DFT results

Formula  System  Functional  Remark  Eb (positive = bound) vs. 2 isolated interstitial F atoms 5.4 Å into a-SiO2, EF at the VBM of a-InGaZnO4 [eV]  F binding energy, positive when bound, referenced to 2 separate F_i 5.4 Å into a-SiO2, EF at mid-gap of a-InGaZnO4 [eV]  F binding energy, positive when bound, referenced to 2 separate F_i 5.4 Å into a-SiO2, EF at the CBM of a-InGaZnO4 [eV]
O vacancy with added 2 F near the interface of amorphous SiO2 on amorphous InGaZnO4 (model 2)  depth in a-InGaZnO4 = 0.5 Å, relative to interface 1  HSE06  one site in one model; includes a wider rearrangement of the stack; a lower structure may be missing; not checked against measurements  2.23  4.85  6.16